Cu2SiTe3 [Imm2, #44], (100)-oriented surface, 4.2-Å-thick slab by HSE06 -> computed bandgap energy 1.51 eV
K2LiInAs2 [Cmce] by HSE12s -> computed bandgap energy 1.36 eV
In2S3 [P21/m, #11] by HISS -> computed bandgap energy 2.71 eV; vs measured: In2S3 (I41/amd): band gap = 2.1 eV
Zn5SeTe4 [I-4m2] by PBEsol -> computed bandgap energy 1.09 eV